DFT results

Compound & Space group & Case & Method & Remark & Result \\
\hline
SiGe (F-43m) with Bi on 6.25% of the Ge sites (1.5×10²¹ cm⁻³) & - & ordered alloy, periodic array of neutral dopants, at the undoped r2SCAN lattice, no spin-orbit coupling & TASK on r2SCAN geometries & not checked against measurements; the sampled k-points may miss some valleys & ε_F − ε_c for the undoped host with a jellium background at matched electron concentration 0.376 eV \\
amorphous 4:1:1 indium-gallium-zinc oxide & - & O atom (bonded to 1 In and 3 Zn; 2.80 Å from the defect) at interstitial H (charge -1; as H on metal; nearest metals Zn at 1.7 Å, In at 2.3 Å, In at 2.4 Å, In at 2.5 Å and In at 3.0 Å) & LAK on r2SCAN geometries & such values missed their lab check; a learned potential made the glass; usually not the lowest form at this charge; includes a lasting rearrangement of the glass; the sign means little, as η is near 1 & NQCC C_Q for ¹⁷O 0.81 MHz \\
copper & Fm-3m, cubic & free-standing [100] nanowire (d = 0.75 nm), 14 atoms per unit cell & r2SCAN & - & fractional coordination loss 1 − ⟨Z⟩/Z_bulk of the ideal cut (neighbors within 3.03 Å) 33 %; undercoordinated atom fraction (as cut, before relaxation) 86 % \\
the gas-phase reaction PtF3 → PtF2 + F & - & - & a collision-limit estimate on ωB97M(2)//PBE0-D3(BJ) with Lindemann falloff & not checked against measurements; spin-orbit coupling is treated only roughly & log10(k_max / s⁻¹) at 300 °C in 100 Pa N2, with k_max an upper bound on the rate constant -8.0 \\
YPtSi & Pnma, orthorhombic & r2SCAN cell and atomic positions, with c > a > b & PBEsol + Boltzmann transport with a constant mean free path & not checked against measurements & three-axis-averaged transverse orbital Δρ/ρ(0) at Bℓ = 100 T nm (ℓ the mean free path) 2.4 %; three-axis-averaged transverse orbital Δρ/ρ(0) at Bℓ = 1000 T nm (ℓ the mean free path) 55 %; longitudinal orbital magnetoresistance Δρ/ρ at Bℓ = 100 T nm, averaged over three axes 1.5 %; longitudinal orbital magnetoresistance Δρ/ρ at Bℓ = 1000 T nm, averaged over three axes 25 % \\
the reaction Ru(tmm)* + O* → Ru* + CH2C(CH2)CH2O* on Ru(0001) & - & tmm: trimethylenemethane & rev-vdW-DF2 & this method puts whole depositions too far uphill & reaction energy for separately adsorbed reactants and products 0.88 eV \\
Mo(110), with half a layer of O in threefold hollows (2×1) & - & C atom (bonded to H and 2 N; C-N 1.33 Å) of intact adsorbed 1,2,4-triazole, coverage 0.89 per nm² & r2SCAN ΔSCF on r2SCAN+rVV10 geometries & not checked against measurements & core-level C 1s binding-energy shift (relative to C bonded to H and 2 N in gaseous triazole, 1.32 and 1.34 Å from its heavy neighbours, after adding the adsorbate-free surface's work function) -1.43 eV; initial-state part of the C 1s shift (relative to C bonded to H and 2 N in gaseous triazole, 1.32 and 1.34 Å from its heavy neighbours, after adding the adsorbate-free surface's work function) 1.46 eV; final-state (screening) part of the C 1s shift (relative to C bonded to H and 2 N in gaseous triazole, 1.32 and 1.34 Å from its heavy neighbours, after adding the adsorbate-free surface's work function) -2.89 eV \\
Mo2CoB2 & Immm, orthorhombic & - & r2SCAN + Boltzmann transport & this method missed its lab check & phonon-limited electrical resistivity along a at 373 K 27.4 μΩ-cm; ρ_ph along the b axis at 373 K 21.2 μΩ-cm; phonon-limited electrical resistivity along c at 373 K 36.2 μΩ-cm; orientationally averaged phonon-limited resistivity at 373 K 27.0 μΩ-cm \\